{"formula": "tetragonal MoNb5 (1 1 0)", "sg": "#123", "case": "9.2 Å thin film", "xc": "r2SCAN", "density of electronic states g(E) within roughly 0.2 eV on either side of the Fermi level [states/eV per atom]": 1.093}
{"formula": "ZrW2MoS8", "sg": "Cm", "case": "neutral Li interstitial, 24-atom cell", "xc": "r²SCAN+D3(BJ)", "remark": "doubtful: the cells may differ in a second way, such as a distortion that only some of them made, so their differences needn't come from the stated change", "largest displacement magnitude among host-lattice atoms [Å]": 0.956}
{"formula": "monoclinic Bi2FInO4", "sg": "#12", "xc": "vdW-DF-cx", "remark": "doubtful: it includes the strain energy of another functional's geometry", "heat of formation [eV per atom]": -1.6}
{"formula": "triclinic Al9CoMo2", "sg": "#1", "case": "neutral vacant Al site (site 1 of 5), 36 atoms per supercell", "xc": "PBEsol", "density of electronic states g(E) within roughly 0.4 eV on either side of the Fermi level [states/eV per atom]": 0.522}
{"formula": "cubic HfMgZn2 (1 1 0)", "sg": "#225", "case": "4.6 Å thin film", "xc": "SOGGA", "remark": "doubtful: it includes the strain energy of another functional's geometry", "surface energy σ [J/m^2]": 1.4}
{"formula": "AlZn5SeTe5", "sg": "Aem2", "case": "middle pair", "xc": "r²SCAN+D4", "remark": "doubtful", "binding energy E_b of the defect pair (negative for attraction) [eV]": 0.047}
{"formula": "wolframite-type ScTaO4", "sg": "P2/c", "xc": "BLYP", "calculated energy band gap [eV]": 4.1}
{"formula": "CuAu-ordered copper indium sulfide", "case": "Sb at the In position, Sb doping level: 25%", "xc": "r2SCAN", "unit-cell edge length a [Å]": 3.970, "lattice parameter c [Å]": 5.530, "average distance from the dopant site to its 4 nearest neighbors [Å]": 2.635, "atomic volume change ΔΩ/Ω_0 [%]": 2.692}
{"formula": "orthorhombic Ta5W (0 1 0)", "sg": "#65", "case": "13.8 Å thin film", "xc": "HSE06", "density of electronic states g(E) within roughly 0.2 eV on either side of the Fermi level [states/eV per atom]": 1.010}
{"formula": "monoclinic Ge2PSc6Te3 (0 1 0)", "sg": "#12", "case": "5.9 Å thin film", "xc": "PET-OMAD-S (machine-learned potential)", "surface energy σ [J/m^2]": 1.3}
{"formula": "hexagonal Mg3Pd (11-20)", "sg": "#194", "case": "6.9 Å thin film", "xc": "EAM (force field)", "surface energy σ [J/m^2]": 0.5}
{"formula": "Sc2Zr3C4", "sg": "C2/m", "case": "(001) surface, 14.1 Å film", "xc": "vdW-DF2", "density of electronic states g(E) within roughly 0.2 eV on either side of the Fermi level [states/eV per atom]": 0.477}
{"formula": "ScAuAg", "sg": "I4mm", "case": "(110) surface, 9.9 Å film", "xc": "r2SCAN", "work function φ [eV]": 4.1}
{"formula": "tetragonal AgAuPdSc", "sg": "#119", "case": "neutral vacant Pd site, 32-atom supercell, referenced to the pure elements", "xc": "GAM", "remark": "doubtful: it includes the strain energy of another functional's geometry", "formation energy [eV]": 2.1}
{"formula": "orthorhombic Ta3W13", "sg": "#38", "xc": "SG4", "remark": "doubtful: it includes the strain energy of another functional's geometry", "heat of formation [eV per atom]": -0.1}
{"formula": "tetragonal AsGaIn2Sb2", "sg": "#119", "xc": "PBEsol", "B_0 [GPa]": 49}